DFT results

r²SCAN gives an In atom (bonded to 5 O; 2.85 Å from the defect) at an O vacancy holding one H (charge -1; as H on metal; the missing O was bonded to 4 In; nearest metals In at 1.7 Å, In at 2.4 Å, In at 2.4 Å, In at 2.8 Å and Zn at 3.4 Å) in amorphous indium-zinc oxide (5:1 In:Zn) (remark: not checked against measurements; a learned potential made the glass; metals trap two of the electrons, and in HSE06 such forms are almost never as stable as charge +1; without the cell's charged background, about 0.2 eV higher per unit of positive charge; with the core hole its sign may differ) an In 1s binding energy shift in the initial-state approximation, relative to the In mean in the pristine film of 0.24 eV and an In 1s binding energy shift without final-state effects, relative to the same atom in the absence of the defect of -0.04 eV.

PBEsol ΔSCF on r2SCAN geometries predicts that a substitutional Hf impurity at the Si site adjacent to a substitutional S impurity at the O site in quartz (SiO2) (P3_221) (charge 0, atom: O with 1 Si at 1.60 Å and 1 Hf at 1.92 Å, 1.9 Å from the defect) (remark: such values missed their lab check) has a ΔBE(O 1s) vs. defect-free bulk of -0.94 eV.

LAK on r2SCAN geometries predicts that an O atom (bonded to 1 In, 1 Ga and 2 Zn; 3.14 Å from the defect) at an O vacancy holding one H (charge -1; as H on metal; the missing O was bonded to 1 In and 2 Zn; nearest metals Zn at 1.8 Å, Zn at 2.0 Å, In at 2.1 Å, In at 3.3 Å and Ga at 3.4 Å) in amorphous In-Ga-Zn oxide (In:Ga:Zn = 3:1:2) (remark: such values missed their lab check; a learned potential made the glass; it may ionize in a larger cell; metals trap two of the electrons, and in HSE06 such forms are almost never as stable as charge +1) has a ¹⁷O C_Q of 1.86 MHz.

r²SCAN predicts that a Zn atom (bonded to 5 O; 3.57 Å from the defect) at interstitial H (charge -1; as H on metal; nearest metals Zn at 1.6 Å, Zn at 1.7 Å, In at 3.1 Å, In at 3.4 Å and Zn at 3.4 Å) in a-InGaZnO (In:Ga:Zn = 5:1:6) (remark: not checked against measurements; a learned potential made the glass; usually not the lowest form at this charge; includes a lasting rearrangement of the glass; without the cell's charged background, about 0.2 eV higher per unit of positive charge; with the core hole its sign may differ) has a Zn 1s binding energy shift in the initial-state approximation, relative to the Zn mean in the pristine film of -0.35 eV and a Zn 1s binding energy shift without final-state effects, relative to the same atom in the absence of the defect of -0.17 eV.